First-principles data

At the GAM level, Al2NP (P3m1) shows an elastic constant C44 of 61.69 GPa, a Poisson's ratio (Hill average) of 0.243, a Vickers hardness (empirical estimate) of 10.03 GPa, a longitudinal speed of sound in a polycrystal of 8.488 km/s, a transverse speed of sound in a polycrystal of 4.942 km/s and an elastic Debye temperature of 660.3 K.
According to HSE12s, MgAuCuGa (F-43m) has an elastic constant C44 of 53.55 GPa and a Poisson's ratio (Hill average) of 0.374.